Relaxed structures from a DFT study of Ti on Ga's site at the Ga core of the 90° Shockley partial in GaAs (F-43m)

They can include metastable forms and reference structures, such as a clean host or a free molecule. Learned potentials proposed many of the starting structures, and made any amorphous part.

The defect in the dipole's cell (As288Ga287Ti, net moment 1 μB), relaxed in r2SCAN:
576
Lattice="19.6274 -19.6999 0.0151 21.968 19.6999 -0.0305 0 0 16.0337" pbc="T T T"
As 20.425 -16.823 0.021
Ga 22.707 -15.985 0.019
As 15.676 -13.539 0.02
As 22.613 -13.533 0.011
Ga 17.993 -12.713 0.019
As 10.982 -10.262 0.027
As 17.966 -10.252 0.012
Ga 20.284 -9.433 0.007
As 20.321 -6.975 0.005
Ga 22.638 -6.151 -0.001
Ga 29.483 -6.226 0.009
Ga 8.607 -6.141 0.023
Ga 15.706 -6.146 0.002
As 29.517 -3.787 -0.007
As 36.207 -3.763 0.009
As 8.538 -3.68 0.026
As 22.76 -3.692 -0.005
Ga 3.813 -2.868 0.021
Ga 18.195 -2.868 -0.002
As 18.528 -0.423 -0.002
Ga 1.099 0.42 0.031
Ga 35.869 0.354 -0.015
As 35.437 2.813 0.015
As 21.14 2.872 -0.008
As 14.347 3.001 -0.01
Ga 23.475 3.706 -0.012
Ga 37.742 3.7 0.003
Ga 16.638 3.75 -0.002
As 30.603 6.098 0.027
As 16.706 6.186 0.001
As 23.583 6.161 -0.006
Ga 32.942 6.945 0.01
Ga 19.002 6.995 -0.006
Ga 25.915 6.971 -0.001
As 19.021 9.441 0
As 25.949 9.434 -0.001
Ga 14.429 10.217 0.02
Ga 21.32 10.266 -0.006
Ga 28.275 10.252 0.012
As 21.282 12.721 -0.006
As 28.253 12.72 -0.002
Ga 16.675 13.495 -0.002
Ga 23.585 13.542 -0.008
As 23.478 15.998 -0.014
Ga 18.835 16.808 -0.008
As 3.444 -0.417 0.082
Ti 8.005 0.421 0.072
Ga 30.594 3.609 0.073
As 14.398 12.654 0.059
Ga 31.803 -3.01 0.159
Ga 13.876 0.619 0.246
As 32.281 -0.659 0.559
Ga 11.622 0.608 1.324
As 12.264 -3.595 1.878
As 28.749 -0.48 1.943
As 34.679 -0.523 1.914
Ga 24.326 0.423 1.926
As 10.948 2.932 1.892
Ga 8.705 7.018 1.945
As 16.976 -16.823 2.027
Ga 19.274 -15.987 2.027
As 19.166 -13.534 2.02
As 26.044 -13.491 1.991
Ga 14.468 -12.754 2.027
Ga 21.467 -12.711 2.016
As 14.467 -10.27 2.016
As 21.434 -10.258 2.009
As 28.307 -10.254 1.984
Ga 30.619 -9.499 1.996
Ga 9.819 -9.403 2.036
Ga 16.799 -9.437 2.019
Ga 23.735 -9.431 2.007
As 30.609 -7.076 1.998
As 16.841 -6.967 2.021
As 23.762 -6.981 2.003
As 9.833 -6.91 2.026
Ga 19.177 -6.152 2.011
Ga 26.067 -6.176 1.995
Ga 12.185 -6.078 1.954
As 5.039 -3.662 2.03
As 19.306 -3.692 2.015
As 26.156 -3.722 1.991
Ga 21.643 -2.857 1.997
Ga 28.459 -2.937 1.996
Ga 35.106 -2.921 2.024
Ga 14.698 -2.814 1.979
As 21.967 -0.409 1.98
Ga 17.484 0.416 2.022
Ga 39.279 0.421 1.993
As 4.228 2.884 2.006
As 17.712 2.871 2.001
As 24.637 2.87 1.981
Ga 34.168 3.548 2.027
Ga 20.019 3.702 1.998
Ga 27.014 3.661 1.989
Ga 6.472 3.776 1.987
Ga 13.201 3.82 1.969
As 27.09 6.133 1.996
As 34.102 6.059 2.006
As 13.265 6.237 1.997
As 20.127 6.157 1.999
Ga 29.44 6.934 2.038
Ga 15.572 6.989 2.005
Ga 22.437 6.989 1.999
As 15.579 9.424 2.018
As 22.474 9.448 2
As 29.464 9.424 2.016
Ga 17.868 10.25 2.004
Ga 24.79 10.272 2.001
As 17.828 12.696 2.004
As 24.767 12.736 1.999
Ga 20.115 13.528 1.998
Ga 27.087 13.569 2.004
As 20.006 15.978 1.99
Ga 22.284 16.815 1.989
As 21.971 19.272 1.995
Ga 32.888 -6.26 2.099
Ga 7.368 -2.808 2.066
As 15.184 -0.396 2.051
Ga 4.631 0.442 2.059
As 31.715 2.747 2.116
As 32.859 -3.833 2.183
As 7.051 -0.326 2.228
Ga 31.023 0.36 2.357
As 11.743 -0.37 3.643
Ga 11.188 -2.76 3.921
Ga 27.633 0.398 3.902
Ga 35.827 0.401 3.893
Ga 9.848 3.806 3.933
As 9.846 6.235 3.94
As 20.435 -16.824 4.029
Ga 22.719 -15.988 4.036
As 15.682 -13.541 4.025
As 22.615 -13.539 4.019
Ga 17.998 -12.715 4.023
Ga 24.903 -12.714 4.015
As 10.982 -10.27 4.034
As 17.972 -10.257 4.018
As 24.864 -10.271 4.007
Ga 27.161 -9.474 3.994
Ga 13.305 -9.399 4.013
Ga 20.288 -9.437 4.014
As 20.325 -6.981 4.01
As 27.159 -7.043 3.998
As 13.328 -6.91 3.993
Ga 29.468 -6.327 3.999
Ga 22.637 -6.151 4.005
Ga 15.682 -6.113 4.022
Ga 8.673 -6.011 4.032
As 29.466 -3.916 3.982
As 36.239 -3.753 4.022
As 22.755 -3.697 4
As 15.781 -3.645 4.032
As 8.704 -3.495 4.043
Ga 3.792 -2.879 4.025
Ga 25.07 -2.877 3.992
Ga 18.162 -2.848 4.015
As 3.459 -0.421 4.023
As 25.333 -0.425 3.972
As 38.184 -0.429 3.99
Ga 1.133 0.423 4.006
Ga 14.045 0.402 4.048
Ga 20.86 0.423 4.012
As 28.15 2.821 4.016
As 35.438 2.845 4.021
As 14.279 2.873 3.954
As 21.151 2.874 3.998
As 7.564 3.002 4.002
Ga 16.578 3.689 3.997
Ga 23.486 3.702 3.989
Ga 37.754 3.7 3.997
As 16.679 6.142 4.006
As 23.595 6.164 3.996
Ga 32.943 6.934 4.013
Ga 12.138 7.023 4
Ga 18.98 6.968 4.001
Ga 25.928 6.984 3.997
As 12.131 9.447 4.003
As 19.01 9.419 4.003
As 25.97 9.456 4.001
Ga 14.439 10.211 4.028
Ga 21.309 10.254 4.004
Ga 28.302 10.295 4.01
As 21.274 12.708 4.002
As 28.308 12.782 4.004
Ga 16.689 13.503 4.015
Ga 23.575 13.533 4.001
As 23.463 15.988 3.994
Ga 18.864 16.818 3.998
As 18.507 -0.404 4.066
Ga 30.582 3.589 4.111
As 30.599 6.083 4.066
As 14.421 12.639 4.059
Ga 31.683 -3.038 4.194
Ga 8.066 0.622 4.35
As 31.178 -0.635 4.704
Ga 10.319 0.602 5.348
As 28.874 -0.619 5.741
As 34.832 -0.466 5.929
As 10.941 2.927 5.908
As 16.969 -16.826 6.036
Ga 19.271 -15.993 6.036
As 19.163 -13.538 6.029
As 26.043 -13.498 6.029
Ga 14.508 -12.707 6.027
Ga 21.466 -12.717 6.026
As 21.431 -10.262 6.019
As 28.311 -10.256 5.997
As 14.486 -10.239 6.014
Ga 30.613 -9.475 6.023
Ga 9.817 -9.399 6.034
Ga 16.814 -9.425 6.019
Ga 23.732 -9.437 6.009
As 16.853 -6.964 6.012
As 23.756 -6.989 6.009
As 30.608 -7.048 6.026
As 9.828 -6.905 6.035
Ga 19.185 -6.15 6.013
Ga 26.063 -6.198 6.003
Ga 12.174 -6.059 6.012
As 26.134 -3.753 6.001
As 5.001 -3.702 6.023
As 19.313 -3.695 6.007
As 12.23 -3.569 6.01
Ga 28.437 -3.019 5.966
Ga 21.648 -2.861 6.004
Ga 35.093 -2.929 6.013
Ga 7.304 -2.815 6.028
As 21.969 -0.414 6.01
Ga 24.288 0.439 5.989
Ga 39.319 0.423 5.978
As 4.227 2.881 6.024
As 17.691 2.868 6.007
As 24.618 2.883 6.001
Ga 13.233 3.721 5.97
Ga 20.011 3.691 5.999
Ga 26.979 3.696 5.99
Ga 34.249 3.685 6.04
Ga 6.487 3.764 6.032
As 34.156 6.149 6.019
As 13.258 6.167 5.987
As 20.121 6.15 6.005
As 27.077 6.158 6.008
Ga 8.708 7.008 5.962
Ga 15.556 6.968 6.011
Ga 22.435 6.977 6
Ga 29.424 6.963 6.04
As 15.575 9.408 6.028
As 22.469 9.435 6.006
As 29.457 9.444 6.021
Ga 17.869 10.23 6.009
Ga 24.784 10.254 6.005
As 17.84 12.675 6.007
As 24.752 12.714 6.004
Ga 20.121 13.528 6.009
Ga 27.066 13.542 6.002
As 20.018 15.982 6.004
Ga 22.299 16.822 6.005
As 22.03 19.285 6.002
Ga 32.905 -6.276 6.076
As 32.875 -3.845 6.139
Ga 14.64 -2.781 6.056
As 6.74 -0.407 6.127
Ga 4.465 0.421 6.069
Ga 17.319 0.424 6.067
As 31.919 2.814 6.133
As 14.923 -0.331 6.195
Ga 32.586 0.428 6.401
As 10.198 -0.391 7.648
Ga 10.817 -2.78 7.918
As 25.492 -0.419 7.924
Ga 27.889 0.414 7.865
Ga 35.937 0.38 7.909
Ga 9.872 3.778 7.927
As 20.432 -16.824 8.044
Ga 22.715 -15.989 8.037
As 15.68 -13.536 8.035
As 22.622 -13.533 8.029
Ga 17.998 -12.711 8.034
Ga 24.901 -12.671 8.018
As 10.98 -10.254 8.043
As 17.969 -10.25 8.028
As 24.878 -10.23 8.015
Ga 13.313 -9.42 8.019
Ga 20.287 -9.431 8.023
Ga 27.183 -9.432 8
As 20.323 -6.973 8.021
As 27.204 -6.987 8.008
As 13.355 -6.945 7.994
Ga 29.509 -6.197 8.023
Ga 8.595 -6.121 8.04
Ga 15.702 -6.14 8.018
Ga 22.64 -6.148 8.014
As 36.232 -3.788 8.007
As 8.507 -3.662 8.042
As 15.83 -3.684 8.01
As 22.762 -3.689 8.009
As 29.567 -3.742 8.011
Ga 3.813 -2.87 8.043
Ga 18.189 -2.865 8.014
Ga 25.083 -2.861 7.996
As 18.525 -0.421 8.014
As 38.244 -0.435 7.992
Ga 20.846 0.426 7.997
As 35.449 2.821 8.031
As 7.63 2.884 8.006
As 21.138 2.874 8.008
As 28.186 2.854 7.97
As 14.358 3.002 8.006
Ga 23.472 3.708 8.003
Ga 37.758 3.705 8.019
Ga 16.642 3.756 8.012
As 30.602 6.1 8.04
As 9.842 6.209 7.959
As 16.71 6.19 8.016
As 23.581 6.163 8.011
Ga 12.14 6.986 7.988
Ga 19.005 6.997 8.011
Ga 25.913 6.973 8.015
Ga 32.939 6.954 8.02
As 12.135 9.415 7.996
As 19.023 9.442 8.017
As 25.947 9.435 8.016
Ga 14.432 10.212 8.033
Ga 21.322 10.264 8.012
Ga 28.273 10.256 8.026
As 21.283 12.717 8.014
As 28.247 12.722 8.015
Ga 16.691 13.473 8.007
Ga 23.585 13.539 8.012
As 23.479 15.994 8.011
Ga 18.855 16.8 8.007
As 3.463 -0.417 8.116
Ga 1.13 0.419 8.072
Ga 7.914 0.408 8.09
Ga 30.595 3.611 8.081
As 14.407 12.648 8.071
Ga 31.881 -3.014 8.201
Ga 13.889 0.621 8.286
As 32.44 -0.625 8.697
Ga 11.645 0.614 9.319
As 34.713 -0.612 9.782
As 12.245 -3.571 9.87
As 28.772 -0.473 9.931
Ga 24.323 0.426 9.94
As 10.969 2.933 9.912
As 16.981 -16.82 10.046
Ga 19.282 -15.985 10.045
As 19.167 -13.533 10.036
As 26.044 -13.499 10.005
Ga 14.469 -12.752 10.039
Ga 21.469 -12.71 10.029
As 14.467 -10.269 10.028
As 21.437 -10.256 10.024
As 28.306 -10.255 10
Ga 30.617 -9.505 10.01
Ga 16.799 -9.436 10.033
Ga 23.737 -9.426 10.019
As 30.606 -7.081 10.014
As 16.841 -6.967 10.034
As 23.767 -6.976 10.016
As 9.83 -6.899 10.038
Ga 19.176 -6.151 10.026
Ga 26.073 -6.171 10.008
Ga 12.18 -6.056 9.964
As 19.305 -3.691 10.027
As 26.164 -3.715 10.001
Ga 35.107 -3.03 10.027
Ga 21.642 -2.855 10.01
Ga 28.47 -2.931 10.009
Ga 14.688 -2.81 9.995
As 21.965 -0.407 9.995
Ga 17.497 0.416 10.046
Ga 39.273 0.426 10.019
As 4.236 2.876 10.024
As 17.715 2.872 10.017
As 24.635 2.873 9.996
Ga 34.154 3.564 10.029
Ga 20.019 3.704 10.017
Ga 27.012 3.664 10.004
Ga 6.484 3.763 9.977
Ga 13.212 3.825 9.983
As 27.089 6.135 10.012
As 34.1 6.068 10.016
As 13.272 6.242 10.013
As 20.127 6.159 10.017
Ga 8.703 7.016 9.957
Ga 15.577 6.99 10.021
Ga 22.437 6.988 10.017
As 15.582 9.424 10.035
As 22.473 9.445 10.019
As 29.463 9.429 10.029
Ga 17.872 10.248 10.024
Ga 24.788 10.268 10.02
As 17.83 12.694 10.027
As 24.763 12.73 10.019
Ga 20.117 13.526 10.019
Ga 27.081 13.564 10.023
As 20.006 15.978 10.015
Ga 22.286 16.816 10.012
As 21.968 19.273 10.026
Ga 9.817 -9.394 10.051
Ga 32.893 -6.303 10.117
As 5.03 -3.673 10.054
Ga 7.347 -2.797 10.088
As 15.207 -0.4 10.075
Ga 4.652 0.431 10.096
As 31.705 2.766 10.135
Ga 29.438 6.94 10.05
As 32.856 -3.876 10.227
As 7.029 -0.342 10.23
Ga 31.027 0.384 10.409
As 11.756 -0.368 11.65
Ga 11.197 -2.758 11.931
Ga 27.648 0.394 11.907
Ga 35.68 0.403 11.949
Ga 9.857 3.809 11.937
As 20.436 -16.824 12.049
Ga 22.721 -15.987 12.039
As 15.672 -13.548 12.04
As 22.613 -13.539 12.034
Ga 17.992 -12.72 12.037
Ga 24.899 -12.709 12.016
As 10.983 -10.27 12.045
As 17.968 -10.261 12.033
As 24.861 -10.267 12.021
Ga 27.158 -9.474 12.008
Ga 13.307 -9.401 12.023
Ga 20.285 -9.439 12.028
As 20.324 -6.982 12.024
As 27.155 -7.043 12.013
As 13.331 -6.913 11.995
Ga 29.466 -6.334 12.017
Ga 22.637 -6.152 12.018
Ga 15.684 -6.115 12.037
As 29.456 -3.921 11.998
As 22.755 -3.697 12.011
As 15.786 -3.647 12.041
Ga 3.792 -2.877 12.046
Ga 25.07 -2.875 12.002
Ga 18.166 -2.848 12.029
As 25.343 -0.423 11.979
As 38.071 -0.432 11.958
Ga 1.127 0.422 12.039
Ga 20.869 0.423 12.034
As 28.149 2.822 12.03
As 14.285 2.873 11.97
As 21.152 2.874 12.016
As 35.411 2.851 12.023
As 7.569 3.008 12.009
Ga 16.582 3.69 12.015
Ga 23.488 3.702 12.007
Ga 37.746 3.693 12.009
As 16.681 6.144 12.024
As 9.846 6.236 11.954
As 23.596 6.164 12.014
Ga 32.941 6.935 12.029
Ga 12.138 7.022 12.013
Ga 18.981 6.969 12.021
Ga 25.929 6.983 12.015
As 12.129 9.445 12.019
As 19.01 9.421 12.025
As 25.972 9.454 12.018
Ga 14.44 10.198 12.047
Ga 21.309 10.254 12.023
Ga 28.303 10.293 12.028
As 21.272 12.709 12.024
As 28.31 12.781 12.02
Ga 16.684 13.493 12.039
Ga 23.574 13.533 12.02
As 23.462 15.989 12.018
Ga 18.843 16.817 12.012
Ga 8.676 -6.014 12.051
As 36.223 -3.758 12.062
As 8.711 -3.495 12.051
As 3.457 -0.419 12.053
As 18.518 -0.405 12.088
Ga 14.055 0.402 12.06
Ga 30.571 3.61 12.132
As 30.594 6.096 12.08
As 14.42 12.623 12.085
Ga 31.67 -3.048 12.224
Ga 8.073 0.623 12.291
As 31.143 -0.643 12.697
Ga 10.309 0.62 13.327
As 28.856 -0.634 13.76
As 10.944 2.931 13.919
As 16.953 -16.827 14.049
Ga 19.261 -15.997 14.048
As 19.154 -13.541 14.046
As 26.037 -13.476 14.039
Ga 14.504 -12.711 14.045
Ga 21.459 -12.719 14.039
As 21.425 -10.265 14.035
As 28.307 -10.255 14.013
As 14.484 -10.242 14.027
Ga 30.61 -9.48 14.038
Ga 16.814 -9.428 14.035
Ga 23.726 -9.441 14.025
As 30.598 -7.057 14.045
As 16.854 -6.967 14.027
As 23.749 -6.993 14.025
As 9.835 -6.917 14.048
Ga 19.187 -6.152 14.028
Ga 26.054 -6.204 14.019
Ga 12.186 -6.085 14.02
As 26.117 -3.759 14.013
As 5.013 -3.694 14.042
As 19.316 -3.697 14.022
As 12.258 -3.601 14.001
Ga 28.418 -3.036 13.984
Ga 21.652 -2.863 14.02
Ga 7.334 -2.843 14.044
As 34.747 -0.463 13.999
As 21.981 -0.416 14.028
Ga 24.302 0.435 14.006
Ga 39.229 0.415 13.981
As 4.226 2.892 14.039
As 17.692 2.867 14.025
As 24.62 2.88 14.019
Ga 13.238 3.723 13.981
Ga 20.013 3.691 14.018
Ga 26.981 3.691 14.011
Ga 6.476 3.797 14.013
As 34.152 6.145 14.034
As 13.257 6.168 14.003
As 20.122 6.15 14.023
As 27.079 6.154 14.027
Ga 8.708 7.012 13.971
Ga 15.557 6.966 14.03
Ga 22.437 6.977 14.019
As 22.471 9.436 14.023
As 29.458 9.443 14.04
Ga 17.866 10.235 14.029
Ga 24.788 10.256 14.022
As 17.831 12.681 14.035
As 24.758 12.718 14.021
Ga 20.112 13.534 14.025
Ga 27.075 13.543 14.019
As 20.002 15.99 14.02
Ga 22.284 16.826 14.018
As 21.966 19.285 14.001
Ga 9.821 -9.41 14.05
Ga 32.894 -6.285 14.095
Ga 35.057 -2.921 14.05
Ga 14.658 -2.79 14.069
Ga 4.46 0.439 14.092
Ga 17.325 0.423 14.086
As 31.897 2.829 14.141
Ga 34.23 3.679 14.065
Ga 29.424 6.963 14.063
As 15.573 9.406 14.051
As 32.85 -3.86 14.164
As 6.766 -0.403 14.153
As 14.926 -0.338 14.206
Ga 32.465 0.431 14.423
As 10.237 -0.5 15.619
Ga 10.891 -2.872 15.935
As 25.498 -0.424 15.945
Ga 27.897 0.406 15.895
Ga 9.875 3.786 15.933
Ga 24.892 -12.674 16.037
As 24.868 -10.237 16.033
Ga 13.315 -9.429 16.038
Ga 27.172 -9.446 16.018
As 13.359 -6.955 16.012
As 27.182 -7.007 16.026
As 15.837 -3.689 16.028
Ga 25.081 -2.865 16.018
As 38.198 -0.433 16.014
Ga 20.851 0.423 16.014
As 28.188 2.848 15.99
As 7.602 2.9 16.009
As 9.837 6.216 15.972
Ga 12.141 6.986 16.005
As 12.133 9.414 16.014
